crystal, symmetry, method, E_f [eV/atom]
Sn4Au5Sb, "R-3m, rhombohedral", r2SCAN meta-GGA, -0.08
Ga4Ag3, "C2/m, monoclinic", r2SCAN meta-GGA, 0.07
V4NaO8, "Cm, monoclinic", r2SCAN+U, -2.44
IrNaCs2H6, "P-3m1, trigonal", r2SCAN meta-GGA, -0.46
TlFr2F3, "Cmcm, orthorhombic", r2SCAN meta-GGA, -2.48
C10H10N2O8S2Zn, "P-1, triclinic", r2SCAN+rVV10, -0.58
Hf7N8, P-1, r2SCAN meta-GGA, -1.91
SnCdNa2Se4, "I-4, tetragonal", r2SCAN+rVV10, -0.86